Computed values

## amorphous InGaZnO4, Ga atom (bonded to 4 O; 2.45 Å from the defect) at interstitial H (charge +1; as a hydroxyl; nearest metals Ga at 2.4 Å, Ga at 2.5 Å, In at 2.5 Å, In at 2.6 Å and Zn at 3.3 Å)
LAK on r2SCAN geometries results
remark: such values missed their lab check; a learned potential made the glass; the sign means little, as η is near 1
gallium-71 quadrupolar coupling C_Q: 15.7 MHz